Calculated properties

Compound; Symmetry; Theory; Permittivity at 633 nm (ε1); Permittivity at 633 nm (ε2)
Ta-Nb compound Ta5Nb; Cmmm; r2SCAN; -4.0; 7.2